HSE06 on r2SCAN+rVV10 geometries predicts that a free-standing (001) film of 6 cation layers cut from polar orthorhombic (Pca21) HfO2 (polar axis c, with 2 H2O taken up on each face per 26 Å² cell, faces named by its polarization as cut) (remark: not checked against measurements; the film left that phase as it relaxed, and what it became depends on the search) has a slab energy in excess of the bulk crystal and free H2O at 0 K, divided by the total area of both surfaces of -0.101 J m-2 and an energy measured from the monoclinic (P21/c) bulk and a reservoir of free H2O at 0 K of 44.8 meV per cation.
one-shot HSE06 on r2SCAN+rVV10 orbitals and geometries predicts that a Pca2_1 Hf0.5Zr0.5O2 (001) slab in vacuum (6 cation layers) (polar axis c, Hf and Zr in alternate planes, with 2 NH3 taken up on each face per 26 Å² cell, faces named by its polarization as cut) (remark: not checked against measurements; the film left that phase as it relaxed, and what it became depends on the search) has a slab energy in excess of the bulk crystal and free NH3 at 0 K, divided by the total area of both surfaces of 0.653 J m-2 and an energy measured from the monoclinic (P21/c) bulk and a reservoir of free NH3 at 0 K of 246.4 meV per cation.
PBEsol on r2SCAN+rVV10 geometries gives a Pca2_1 ZrO2 (001) slab in vacuum (6 cation layers) (polar axis c, with 1 × (O replaced by 2 F) on each face per 27 Å² cell, faces named by its polarization as cut) (remark: not checked against measurements; the film left that phase as it relaxed, and what it became depends on the search) an area-normalized excess energy ΔE/2A (average of both faces, relative to the crystal and free HF and H2O at 0 K) of -0.191 J m-2, an energy above the monoclinic bulk (space group P21/c), with HF and H2O referenced to the free molecules at 0 K of -0.7 meV per cation and an E_vac at the face with positive polarisation charge referenced to E_vac at the face with negative polarisation charge of 0.00 eV.